compound  case  functional  remark  net Si growth per cycle (300 °C) [atoms/nm²]  net Ti growth per cycle (300 °C) [atoms/nm²]
thermal atomic layer deposition of Ti$_{5}$Si$_{3}$ on the Si/Ti-terminated Ti$_{5}$Si$_{3}$(0001) surface using sequential Ti(CH$_{3}$CH(CH$_{3}$)O)4, Si$_{2}$Cl$_{6}$ and H$_{2}$ pulses  doses: 10 Pa for 2 s then 100 Pa for 10 s then 100 Pa for 10 s, with 5 s purges  a mean-field microkinetic model on optB88-vdW//rev-vdW-DF2 (worse than guessing on published processes)  this model missed its lab check; the model has no sink for the precursor's carbon, so any that stays limits growth; some by-products' volatility is assumed; etching; that may be false, as this functional puts deposition too far uphill  -1.9  -3.2